{"compound": "tantalum pentoxide", "space_group": "C2/m", "method": "r2SCAN meta-GGA", "remark": "without LO-TO splitting", "highest Γ-point phonon frequency [1/cm]": 861}
{"compound": "Lu(SeO3)F", "space_group": "P21/m", "method": "r2SCAN meta-GGA", "remark": "without LO-TO splitting", "highest Γ-point phonon frequency [1/cm]": 870}